Computed values

hafnium zirconium oxide HfZrO<sub>4</sub> (Cmmm), P<sub>O</sub>, 4g site, 1 × Hf + 2 × Zr at avg. 2.10 Å / DD-RSH-CAM (remark: this method missed its lab check) / (3+/1-) defect level above the top of the valence band 4.04 eV / (3+/1-) defect level below the bottom of the conduction band 2.41 eV
substitutional Re at the W site in a freestanding 2H-WSe<sub>2</sub> monolayer under a compressive biaxial strain of 2% / r²SCAN+rVV10 (remark: such values missed their lab check) / (1+/0) defect level above the top of the valence band 1.09 eV / (1+/0) defect level below the bottom of the conduction band 0.68 eV / ε(+1/0) − E<sub>vac</sub> -4.18 eV / (0/1-) defect level above the top of the valence band 1.77 eV / (0/1-) defect level below the bottom of the conduction band 0.00 eV / ε(0/-1) − E<sub>vac</sub> -3.50 eV
B4 ZnO, Ce<sub>Zn</sub> / DD-RSH-CAM (remark: less sure for a partly filled d or f shell; the host's gap may be too wide; not checked against measurements) / (2+/1+) defect level above the top of the valence band 2.48 eV / (2+/1+) defect level below the bottom of the conduction band 1.46 eV
c-Si, Zr<sub>i</sub>, ground-state structure at each charge state q / DD-r²SCAN (remark: the spin is unsure) / (1+/0) defect level above the top of the valence band 0.81 eV / ∂(ε(+1/0) − E<sub>VBM</sub>)/∂P -17 meV/GPa / rate of change with pressure of E<sub>C</sub> − E<sub>T</sub> for the (+1/0) level 0 meV/GPa; vs expt.: Si (Fd-3m): defect level below the conduction band 0.42 eV (single crystal, for Zr, donor, interstitial, DLTS)